DFT-PBEsol predicts that Heusler MgNi2In has a density of 7.52 g/cc, an energy relative to competing phases of 14 meV per atom and a D(E_F) of 0.57 per eV per atom.